Calculated properties

HSEsol predicts that CoCr$_{15}$Mo$_{4}$Sc$_{4}$ (space group R3m, #160) has a DOS within ~0.4 eV of E$_{F}$ of 0.554 states/eV per atom.
LDA predicts that a neutral C interstitial in TiNbZn2 (space group P4/mmm) (32-atom cell) has a DOS within ~0.4 eV of E$_{F}$ of 0.681 states/eV per atom.